{"formula": "Cs3La3CeS8", "sg": "R-3m", "xc": "r²SCAN+rVV10", "Cs-site Vzz [×10²¹ V/m²]": -12.7, "(Vxx − Vyy)/Vzz at the Cs site": 0.32, "absolute value of eQV_zz/h at the cesium nucleus [MHz]": 1.05, "highest NQR transition frequency for Cs [MHz]": 0.224, "La-site Vzz [×10²¹ V/m²]": 8.41, "(Vxx − Vyy)/Vzz at the La site": 0.15}
{"formula": "Ge4 Ni1", "sg": "No. 139", "xc": "r2SCAN", "Ni-site Vzz [×10²¹ V/m²]": -0.38, "(Vxx − Vyy)/Vzz at the Ni site": 0.00, "absolute value of eQV_zz/h at the nickel nucleus [MHz]": 1.49, "highest NQR transition frequency for Ni [MHz]": 0.747, "Ge-site Vzz [×10²¹ V/m²]": 5.49, "(Vxx − Vyy)/Vzz at the Ge site": 0.24}